Calculated properties

Compound	Case	Functional	Remark	Result
phosphosilicate glass (PSG) with P:Si = 1:8 (Si₃₂P₄O₇₄ model)	reaction P=O + HF → P(F)-OH of one molecule with one P=O bond, at one 1.45 Å bond picked for a low product, with the attacked P bonded to 4 O, and the double bond's O to 1 P, in the product	r2SCAN+rVV10	the glass is a bond-switching model	q_Bader(attacked P) 3.81 e; net Bader charge on the double-bond oxygen -1.37 e; QTAIM charge of the molecule's F atom -0.82 e; Bader effective charge of the H atom that undergoes transfer 0.64 e
borophosphosilicate glass with three B and two P to 14 Si (modelled as Si28B6P4O75)	reaction P-O + H2 → P-H + H-O of one molecule with one P-O bond, at one 1.57 Å bond picked for a low product, with the attacked P bonded to 4 O, and the leaving O to 1 P and 1 Si at an angle of 163° to the bond, before the molecule comes	r2SCAN+rVV10	the glass is a bond-switching model	q_Bader(attacked P) 3.77 e; Bader charge on the leaving O atom -1.61 e